First-principles data

Crystal & Space group & Case & Functional & Remark & Result & experiment \\
\hline
ZrCuSiAs & P4/nmm & - & DFT-PBEsol & - & volumetric mass density 6.81 g/cm3; energy relative to competing phases -3 meV per atom; DOS(E$_F$) 0.16 per eV per atom & - \\
(001)-oriented Ti$_3$B$_4$ surface & Immm & - & RPBE & on (001), nearest to Ti & E$_a$(N$_2$(g) dissociative adsorption, RPBE) 0.02 eV & - \\
(201)-oriented Zr$_5$S$_2$ surface & C2/c & - & r2SCAN+rVV10 & - & surface energy 1.82 J/m2 & - \\
NiMg$_8$Cu$_{15}$O$_{32}$ & C2/m & - & r2SCAN+U & - & calculated bandgap 0.88 eV & - \\
Ag$_8$TaB$_7$C$_{32}$N$_{32}$ & R3 & - & DFT-HSE06 & - & calculated bandgap 2.40 eV & - \\
DySCl & P21/c & - & G0W0 with the Bethe-Salpeter equation (from r2SCAN) & estimated for the indirect exciton, with the direct one at 4.03 eV; 4f levels left out & calculated optical band gap (G0W0-BSE) 3.94 eV & - \\
BiGa$_2$Sr$_5$ & I4/mcm & - & r2SCAN+rVV10 & - & V/N 35.2 Å³/atom & - \\
AsIO$_5$ & Cc & - & DFT-r2SCAN & - & electronic contribution to the dielectric constant from r2SCAN 4.03 & - \\
Pd$_5$Li$_7$ & C2/m & - & DFT-r2SCAN & - & volumetric mass density 5.74 g/cm3; energy relative to competing phases 32 meV per atom; E$_{coh}$ per atom 2.98 eV per atom; DOS(E$_F$) 0.23 per eV per atom & - \\
PdTcHf$_2$ & Fm$\bar{3}$m & - & r2SCAN+rVV10 & - & V/N 17.4 Å³/atom & - \\
MoCoSeO$_6$ & P2$_1$2$_1$2 & - & r2SCAN+U+rVV10 & - & V/N 12.2 Å³/atom & - \\
(010)-oriented Ti$_5$Mg$_4$PbO$_{16}$ surface & Cm & - & DFT-r2SCAN & - & surface energy 1.20 J/m2 & - \\
(010)-oriented MoTaCa$_2$O$_6$ surface & P2$_1$/m & - & DFT-r2SCAN & - & surface energy 1.40 J/m2 & - \\
ScAlCO & P63mc & - & DFT-r2SCAN & - & volumetric mass density 3.58 g/cm3; energy relative to competing phases -36 meV per atom; E$_{coh}$ per atom 6.45 eV per atom & - \\
SnPtCa & Pnma & neutral Ca vacancy & DFT-r2SCAN & - & ΔM$_{tot}$ per vacancy 0.00 μ_B & - \\
L21 Zn$_2$AuCu & - & compare: structure & RPBE against the same structure relaxed again & - & RPBE energy above the lower-energy polymorph in the attempt's report 11 meV per atom & - \\
(211)-oriented IrCo$_3$ surface & Pm$\bar{3}$m & - & DFT-r2SCAN & - & surface energy 2.56 J/m2 & - \\
zircon-type ScVO4 & I41/amd & - & DFT-r2SCAN & - & volumetric mass density 3.78 g/cm3; energy relative to competing phases -55 meV per atom; E$_{coh}$ per atom 6.48 eV per atom & density 3600 kg/m³ \\
Fe$_3$CuSr$_4$O$_{12}$ & Im$\bar{3}$m & - & r2SCAN+U & - & calculated bandgap 0.00 eV & - \\
MnRh4 & I4/m & - & DFT-r2SCAN & - & max. atomic moment 3.74 μ_B; magnetic polarization J 0.00 T; Fermi-level spin polarization magnitude 0.00 %; ferromagnetic stabilization energy relative to the lowest competing magnetic order -97 meV per magnetic atom & - \\
NiSc$_6$Te$_2$ & P$\bar{6}$2m & - & DFT-r2SCAN & - & crystal elongation from the Wulff construction 1.39; flatness of the crystal's equilibrium form 1; Wulff area fraction of the main facet family 57 %; Wulff-averaged surface energy 0.95 J/m2; E$_{form}$ (5 nm NP) -0.575 eV per atom; Wulff shape sphericity Ψ 0.92 & - \\
SrLiAs & Pnma & - & an optimally tuned hybrid with spin-orbit coupling & - & calculated bandgap 1.95 eV & - \\
CdAg$_2$GeS$_4$ & Pmn2$_1$ & - & DFT-HSE06 & - & p-type Fermi surface complexity factor calculated with the HSE06 hybrid functional 1.4; HSE06 hole effective mass along the lightest direction 0.42 m_0; HSE06 hole effective mass along the heaviest direction 2.09 m_0; minimum vertical separation between the two highest valence bands near the VBM (HSE06) 0.05 eV; assured hole Fermi surface complexity factor (HSE06) 1.4; assured HSE06 hole DOS effective mass 1.12 m_0 & - \\
Li3Cu8 & P-1 & (12-1) surface & DFT-r2SCAN & - & surface energy 1.19 J/m2 & - \\
ZnZr$_2$N & P6$_3$/mmc & - & DFT-r2SCAN & - & G-modulus 81 GPa; Young's modulus 203 GPa & - \\
NbAlSr$_2$O$_6$ & Fm$\bar{3}$m & - & G₀W₀@r2SCAN (with r2SCAN's spin-orbit coupling added) & - & calculated direct QP gap (G₀W₀+SOC) 5.06 eV; calculated minimum direct gap minus fundamental gap from G0W0 with spin-orbit coupling 0.00 eV & - \\
Mg$_5$Te$_4$Se & P3m1 & - & r2SCAN+rVV10 & - & G-modulus 13 GPa; Young's modulus 36 GPa & - \\
(310)-oriented Ba$_4$As$_3$ surface & I$\bar{4}$3d & - & r2SCAN+rVV10 & - & surface energy 0.58 J/m2 & - \\
Hf$_3$SiO$_8$ & I$\bar{4}$2m & - & DFT-HSE06 & - & high-frequency dielectric constant ε$_∞$ 4.13; frequency of the lowest-lying optic mode at the zone centre 84 cm⁻¹; max. Gamma-point phonon frequency (incl. LO/TO splitting) 935 cm⁻¹ & - \\
tetragonal rhodium uranium oxide Rh2UO6 & P4_2/mnm & - & DFT-r2SCAN & - & electronic contribution to the dielectric constant from r2SCAN 10.30 & - \\
InTiZrN & P$\bar{3}$m1 & - & a search for surface states (r2SCAN, from the crystal's gap and with no slab) & with no slab calculated & calculated E$_g$(surface, semilocal) 0.00 eV & - \\
(11$\bar{2}$0)-oriented Al$_3$FeTa$_2$ surface & P6$_3$/mmc & - & DFT-r2SCAN & - & work function Φ 4.28 eV & - \\